DD-PBE0 on HSE06 geometries run on zinc-blende indium phosphide, substitutional manganese on the indium site, charge -1, spin 5/2, about Td symmetry, nucleus: In with 4 P at 2.55 to 2.56 Å, 8.35 Å from the atom with the most spin, mean of 12 alike (remark: the isotropic part lacks core polarization) finished: isotropic ¹¹⁵In hyperfine coupling a = 2.33 MHz, axial ¹¹⁵In hyperfine coupling b (A∥ = a + 2b) = 0.10 MHz
DD-PBE0 on HSE06 geometries run on bixbyite indium oxide (Ia-3, cubic), substitutional hafnium on the indium site paired with substitutional magnesium on the indium site, charge +1, spin 1/2, on the In site with 6 O at a mean 2.18 Å and the In site with 6 O at a mean 2.19 Å, about C1 symmetry, nucleus: In with 6 O at 2.12 to 2.29 Å, 2.29 Å from the atom with the most spin (remark: the isotropic part lacks core polarization) finished: isotropic ¹¹⁵In hyperfine coupling a = -48.6 MHz, axial ¹¹⁵In hyperfine coupling b (A∥ = a + 2b) = -2.21 MHz